Calculated properties

According to DFT-r2SCAN, a neutral vacant Ni site (site 2 of 2) in PdNiGeSi (space group Pm) (32-site supercell, all Δμ = 0 relative to the elemental phases) (remark: doubtful: it includes the strain energy of another functional's geometry) has a formation energy of 1.4 eV.
At the PBE+D3(BJ) level, a Sb-on-Bi substitution (site 2 of 3) in nevskite (BiSe) (doped with 16.7% antimony) shows a lattice constant a of 4.194 Å, a lattice constant c of 22.52 Å, a mean distance from the doped site to its 6 nearest neighbours of 2.918 Å and a change in volume per atom of -1.351 %.
According to PBEsol+D3, a neutral vacant Mg site in CdI2-type MgBr2 (biaxially strained by -0.5% in the (0001) plane, cell of 27 atoms) has a net spin moment of the cell of 1.999 μB and a largest spin moment on one atom of 0.278 μB.
According to DFT-PBEsol, a neutral vacant Nb site in Ta2NbSi6 (space group C222) (36-site supercell, all Δμ = 0 relative to the elemental phases) has a formation energy of 3.9 eV.
At the rSCAN level, neutral interstitial B in Ga2BAs3 (space group P3m1) (24 atoms per supercell) (remark: doubtful) shows a net spin moment of the cell of 0.328 μB and a largest spin moment on one atom of 0.015 μB.
At the DFT-PBEsol level, Na4TiP2O9 (space group Cmme) shows a lattice constant a of 7.018 Å, a lattice constant b of 15.55 Å and a lattice constant c of 7.607 Å.
According to DFT-PBE, a film with its surfaces parallel to the (010) planes of CaSb2 (thickness ≈ 9 Å, La substituted for the outermost Ca) has a work function of 3.7 eV.
At the DFT-PBEsol level, ordered Hf2.5Zr0.5GaN (space group Cm) shows a density of states within about 0.4 eV of the Fermi level of 0.507 states/eV per atom.
According to DFT-PBEsol, a neutral vacant P site (next to 4 Ta and 2 W) in TaWMoP3 (space group Amm2) (30 atoms per supercell) has a density of states within about 0.4 eV of the Fermi level of 0.466 states/eV per atom.
According to DFT-PBE, the (110) surface of YInN2 (space group P4/mmm) (11.9 Å film) has a work function of 3.7 eV.
According to PBE0@PBE, a (010)-oriented YNbO4 surface (space group P2/c) (10.8 Å thick film) has an electron affinity of 2.7 eV.
According to DFT-PBEsol, a neutral Si interstitial in Si3CGe2 (space group P3m1) (24-atom cell, from the pure elements) has a formation energy of 0.5 eV.